{"compound": "Mo3Ti2Si3", "space_group": "Ibam, orthorhombic", "method": "r²SCAN", "colour CIELAB (L*)": 78, "colour CIELAB (a*)": 1, "colour CIELAB (b*)": 3, "colour CIELAB (C*)": 3}